First-principles data

A neutral Si-on-Sn antisite in SnSi4 (space group Cm) (30-atom cell, Sn-rich) was studied in HSE06 hybrid DFT (remark: doubtful: it includes the strain energy of another functional's geometry), where its E_f equals -0.41 eV. A neutral Sc-on-Ga antisite (Sc_Ga) in Sc2Rh4ZnGa (space group P4/mmm, tetragonal) (32-atom supercell, referenced to the pure elements) was studied in PET-OMAD-S (machine-learned potential), where its E_f equals 0.06 eV.